Computed values

At the DFT-r2SCAN level, RuIr2S4 in C2/m shows an E_f of -0.34 eV/atom.
According to r2SCAN+U, RbCuMnI4 in I-4 has an E_f of -0.88 eV/atom.
At the DFT-r2SCAN level, CaV2F6 in Fddd shows an E_f of -3.41 eV/atom.
At the r2SCAN+rVV10 level, Rb2NaTlCl6 in Fm-3m shows an E_f of -1.77 eV/atom.
According to r2SCAN+U, LiMnF4 in P21/c has an E_f of -2.94 eV/atom.
According to DFT-r2SCAN, CaFe2S4 in P21/c has an E_f of -1.05 eV/atom.
At the DFT-PBE level, Ba2BiNbO6 in Cmc21 shows an E_f of -2.48 eV/atom.
According to DFT-r2SCAN, CaCu4Sn in F-43m has an E_f of -0.20 eV/atom.
At the DFT-r2SCAN level, SmPdSb2 in P4/nmm shows an E_f of -0.92 eV/atom.
According to DFT-r2SCAN, MnCoAs in P4/nmm has an E_f of -0.33 eV/atom.
According to DFT-PBEsol, Zr3P in Pnma has an E_f of -0.92 eV/atom.
At the r2SCAN+rVV10 level, TlCN in R3m shows an E_f of 0.37 eV/atom.
At the DFT-PBE level, wurtzite lithium iodide shows an E_f of -1.24 eV/atom. Measurements on LiI (NaCl type, Fm-3m) find a formation enthalpy of -271.1 kJ/mol (298 K).
At the DFT-PBE level, antimony trioxide (Sb2O3) in P42/m shows an E_f of -1.15 eV/atom. Experimentally, Sb2O3 (phase not stated) has a formation enthalpy of -1.43 eV/atom (298 K).
According to r2SCAN+rVV10, palladium ditelluride (PdTe2) in P-3m1 has an E_f of -0.35 eV/atom. When it is measured, the formation enthalpy is -75.75 kJ/mol (298.15 K, solution calorimetry).
According to DFT-r2SCAN, sodium magnesium phosphate (NaMgPO4) in P21/c has an E_f of -2.65 eV/atom.
According to DFT-HSE06, strontium tungstate (SrWO4) in I41/amd has an E_f of -2.66 eV/atom. Experiment gives SrWO4 (I41/a) a formation enthalpy of -2.8243 eV/atom (298 K).
At the DFT-r2SCAN level, SrPa2O6 in C2/m shows an E_f of -3.87 eV/atom.
At the DFT-r2SCAN level, Co2Al3Si3 in I-4m2 shows an E_f of -0.24 eV/atom.
At the r2SCAN+U level, K2CrF5 in P4/mmm shows an E_f of -3.11 eV/atom.
According to r2SCAN+D4, Li2Pt(OH)6 in P-3 has an E_f of -1.26 eV/atom.
At the r2SCAN+rVV10 level, UTiO5 in Pma2 shows an E_f of -3.19 eV/atom.
According to DFT-HSE06, KMgSb in P4/nmm has an E_f of -0.69 eV/atom.
At the r2SCAN+rVV10 level, Fe(OH)2Cl in C2/m shows an E_f of -1.24 eV/atom.